DFT results

Ir4 Mg3 Ta1 [P4/mmm], Fe on the Ir site (Fe_Ir), 1 out of 16
functional: r2SCAN meta-GGA
remark: doubtful: it includes the strain energy of another functional's geometry
energy of substitution: 1.92 eV

S1 Te1 W1 [P-6m2], Cl on the Te site (Cl_Te), 1 out of 8
functional: r2SCAN+D3(BJ)
energy of substitution: -0.75 eV

Ag3 Cu1 In4 Te8 [P-4], As on the Te site (As_Te) (next to 1 Ag, 1 Cu and 2 In), 1 out of 16
functional: HSE06 hybrid DFT
energy of substitution: 1.39 eV

ordered Cd0.75Hg0.25S [P-4m2], P on the S site (P_S) (next to 4 Cd), 1 out of 16
functional: DFT-LDA
remark: doubtful: it includes the strain energy of another functional's geometry
energy of substitution: 2.36 eV

CaCuBi2 [P4/nmm], Sb substituting for Bi (8-fold site), 1 in 16
functional: HSE06 hybrid DFT
energy of substitution: -0.06 eV

cubic Laves phase NbCr2, Mg on the Nb site (Mg_Nb), 1 out of 8
functional: r2SCAN meta-GGA
energy of substitution: 0.93 eV

alpha-GaN, Zr on the Ga site (Zr_Ga), 1 out of 18
functional: r2SCAN meta-GGA
energy of substitution: 0.13 eV

Cu3 P1 S2 Se2 [Pmn2_1], Bi on the Se site (Bi_Se) (site 1 of 2), 1 out of 8
functional: r2SCAN meta-GGA
energy of substitution: 1.82 eV

ordered NbMoS1.5Se2.5 [P3m1], Sb on the Se site (Sb_Se) (site 2 of 5), 1 out of 15
functional: PET-OMat-S (machine-learned potential)
remark: doubtful: it includes the strain energy of another functional's geometry
energy of substitution: 1.41 eV

Cd4 Pt2 Sr1 [P4_2/mnm], Ir on the Pt site (Ir_Pt), 1 out of 8
functional: r2SCAN meta-GGA
energy of substitution: 1.43 eV

CoCu2Al4 [C2/m], Au substituting for Cu, 1 in 10
functional: r2SCAN meta-GGA
energy of substitution: -0.27 eV

Ge4 Si1 Sn1 [Pm], In on the Sn site (In_Sn) (next to 3 Ge and 1 Si), 1 out of 4
functional: PET-MAD-S 1.6 (machine-learned potential)
energy of substitution: 0.10 eV

M-type LuTaO4 [C2/c], Au on the Ta site (Au_Ta), 1 out of 4
functional: N12
remark: doubtful: it includes the strain energy of another functional's geometry
energy of substitution: 12.15 eV

B2 NiAl [Pm-3m], Ag substituting for Ni, 1 in 16
functional: DFT (PBEsol)
energy of substitution: 1.59 eV

Pb4CdTe5 [C2/m], Al substituting for Pb (site 2 of 2), 1 in 12
functional: r2SCAN meta-GGA
energy of substitution: 0.92 eV

Si3 Y5 [P6_3/mcm], Na on the Y site (Na_Y) (15-fold site), 1 out of 20
functional: PET-OMAD-S (machine-learned potential)
energy of substitution: 1.73 eV